crystal & symmetry & theory & result \\
\hline
ZrCuTlSe3 & #63 & DFT-r2SCAN & Tl RMS displacement per axis at 0 K 0.049 Å; Cu RMS displacement per axis at 0 K 0.053 Å; Zr RMS displacement per axis at 0 K 0.043 Å; Se RMS displacement per axis at 0 K 0.043 Å \\
RuZr6Te2 & #189 & PBEsol + SOC & Tc (μ* = 0.10) 2.8 K; Tc (μ* = 0.16) 1.1 K \\